Computed values

1. OH-terminated amorphous SiO$_2$ (4.1 OH nm⁻²), reaction [C4H9O3P]H* + Hf(NMe2)4 → [C4H9O3P]Hf(NMe2)3* + HNMe2 (Hf(NMe2)4 = tetrakis(dimethylamido)hafnium) at a full inhibitor layer of butylphosphonic acid (bound by BuPO3H2 + OH* → PC4H10O3* + H2O; 3.4 per nm²), 1.45 nm² cell, gas at 10 Pa: transition-state theory on optB88-vdW//r2SCAN+rVV10 (remark: not checked against measurements; a chelated product may be lower; one patch of a glass that a learned potential made; the slab has a lower form; with estimated vibrations) E$_a$,des of the gaseous product at 250 °C (Arrhenius) 0.59 eV, lg(k$_{des}$/s⁻¹) for gaseous product desorption, T = 250 °C 11.1
2. NH$_2$/NH-terminated amorphous Si$_3$N$_4$ (4.3 NH$_2$/nm², 4.3 NH/nm²), reaction [C5H7O2]* + Ru(dmbd)(CO)3 → [C5H7O2]Ru(dmbd)(CO)2* + CO (Ru(dmbd)(CO)3 = tricarbonyl(2,3-dimethylbutadiene)ruthenium) at a full inhibitor layer of acetylacetone (enol) (bound by Hacac + NH2* → C5H7O2* + NH3; 3.4 per nm²), less one molecule per cell,, 1.16 nm² cell, gas at 10 Pa: transition-state theory on ωB97M-V//r2SCAN+rVV10 (remark: not checked against measurements; its edge-sharing tetrahedra may be unusually reactive; one patch of a glass that a learned potential made; the slab has a lower form; with estimated vibrations) E$_a$,des of the gaseous product at 250 °C (Arrhenius) 0.16 eV, lg(k$_{des}$/s⁻¹) for gaseous product desorption, T = 250 °C 12.7